r²SCAN gives CsGaBP2O8(OH) in P21/c a m$_{e}$* (DOS) of 0.54 m0, a 300 K effective density of conduction-band states N$_{C}$ of 9.9e+18 per cm³, an energy offset of the second conduction band from the first of 1.13 eV, a m$_{h}$* of 11 m0, a density-of-states mass m$_{d}$* for holes of 12 m0 and a N$_{v}$ at room temperature of 1.1e+21 per cm³. r2SCAN+rVV10 gives Bi2 Pb2 Se5 in No. 164 a m$_{e}$* (DOS) of 0.25 m0, a 300 K effective density of conduction-band states N$_{C}$ of 3.2e+18 per cm³, an energy offset of the second conduction band from the first of 0.48 eV, a m$_{h}$* of 0.36 m0, a density-of-states mass m$_{d}$* for holes of 0.35 m0 and a N$_{v}$ at room temperature of 5.2e+18 per cm³. r2SCAN+U gives A-site-ordered perovskite LuCu$_{3}$Fe$_{4}$O$_{12}$ a m$_{e}$* (DOS) of 28 m0, a 300 K effective density of conduction-band states N$_{C}$ of 3.8e+21 per cm³, a splitting between the lowest CB and the next like-spin CB of 0.00 eV, a m$_{h}$* of 2.4 m0, a density-of-states mass m$_{d}$* for holes of 4.6 m0 and a N$_{v}$ at room temperature of 2.5e+20 per cm³. r²SCAN predicts that Be1 Cs1 H3 in No. 12 has a m$_{e}$* (DOS) of 2.1 m0, a 300 K effective density of conduction-band states N$_{C}$ of 7.7e+19 per cm³, an energy offset of the second conduction band from the first of 0.93 eV, a m$_{h}$* of 2.0 m0, a density-of-states mass m$_{d}$* for holes of 3.2 m0 and a N$_{v}$ at room temperature of 1.4e+20 per cm³. r²SCAN gives Ge2 Mg6 Si1 in No. 71 a m$_{e}$* (DOS) of 0.58 m0, a 300 K effective density of conduction-band states N$_{C}$ of 1.1e+19 per cm³, an energy offset of the second conduction band from the first of 0.43 eV, a m$_{h}$* of 0.36 m0, a density-of-states mass m$_{d}$* for holes of 1.8 m0 and a N$_{v}$ at room temperature of 6.1e+19 per cm³. r2SCAN+rVV10 predicts that CsSnPS4 in Pnma has a m$_{e}$* (DOS) of 2.3 m0, a 300 K effective density of conduction-band states N$_{C}$ of 8.9e+19 per cm³, an energy offset of the second conduction band from the first of 0.00 eV, a m$_{h}$* of 1.2 m0, a density-of-states mass m$_{d}$* for holes of 3.9 m0 and a N$_{v}$ at room temperature of 2e+20 per cm³. r²SCAN predicts that Ac1 La1 O2 Se1 in No. 107 has a m$_{e}$* (DOS) of 0.81 m0, a 300 K effective density of conduction-band states N$_{C}$ of 1.8e+19 per cm³, an energy offset of the second conduction band from the first of 0.27 eV, a m$_{h}$* of 0.86 m0, a density-of-states mass m$_{d}$* for holes of 3.7 m0 and a N$_{v}$ at room temperature of 1.8e+20 per cm³. r²SCAN predicts that Ba2 Gd1 O6 Sb1 in No. 148 has a m$_{e}$* (DOS) of 0.25 m0, a 300 K effective density of conduction-band states N$_{C}$ of 3.1e+18 per cm³, a splitting between the lowest CB and the next like-spin CB of 0.64 eV, a spin splitting between the conduction band edges of 0.19 eV, a m$_{h}$* of 2.2 m0 and a density-of-states mass m$_{d}$* for holes of 6.0 m0.